DFT results

With DFT (PBEsol), we obtain for ThCr2Si2-type SrCo₂Si₂ ((001) biaxial strain, ε = -1%) (remark: without LO-TO splitting) a highest Γ-point phonon frequency of 408 1/cm.

Calculations on Zn₄S₂SeTe (Cm) with PET-OMAD-S (machine-learned potential) yield an E_f of -0.64 eV per atom.

With r2SCAN meta-GGA, we obtain for AgCuIn₂Se₄ (I4̄2m) a ρ of 5.678 g/cc, a nearest-neighbor distance averaged over all atoms of 2.494 Å, a lattice parameter a of 5.948 Å, a unit cell dimension c of 11.86 Å and a mean distance d_avg of the 4 nearest atoms from the Se site of 2.576 Å.

With r2SCAN meta-GGA, we obtain for Cs₂HfCl₂I₄ (C2/m) a cell volume per atom of 41.2 Å³/atom.

Calculations on CdBeSSe (P3m1) with optB86b-vdW yield a hole conductivity effective mass (directional harmonic mean) of 0.480 m₀.

With DFT (PBEsol), we obtain for IrPtSn₄ (P4/mmm) (remark: without LO-TO splitting) a highest Γ-point phonon frequency of 183 1/cm.

Calculations on Ta10PdPt (C2/m) with PET-OMAD-S (machine-learned potential) yield a θ_D^el of 245.4 K.

With r2SCAN meta-GGA, we obtain for AlB5P5As (Pm) (+2% uniaxial strain along [010], other dimensions held) a lowest optical phonon frequency at Γ (imaginary shown as negative) of 78.94 1/cm.

With HSE06+D3(BJ), we obtain for YGaSe3 (R3m) a computed E_g (direct) of 1.139 eV and a hole conductivity effective mass (directional harmonic mean) of 0.514 m₀.

Calculations on ZnIn₂Se₄ (P4̄2m) with HSE06 hybrid DFT yield an E_f of -0.73 eV per atom.

Calculations on CuRh₂ (P3̄m1) (with the lattice vectors of IrRh₂) with DFT (PBEsol) yield a N(E) within ~0.2 eV of E_F of 1.245 states/eV per atom, an average v_F of 3.595 10⁵ m/s, an intraband plasma frequency ω_p (isotropic average) of 6.607 eV, an in-plane Drude plasma frequency of 6.915 eV, a bare c-axis plasma frequency ω_p,c of 5.946 eV and an orientationally averaged ρλ figure of merit of 5.942 10⁻¹⁶ Ω m².

Calculations on ScNi2Si2 (I4/mmm) with HSE06 hybrid DFT yield a cell volume per atom of 13.7 Å³/atom.